Computed values

DFT-PBEsol gives a monolayer of NbOCl2 isostructural with NbOI2 (in a form with no polar shift, on its own relaxed lattice) (remark: not checked against measurements) a relative energy (polar phase set to zero) of 16.91 meV per 8-atom cell.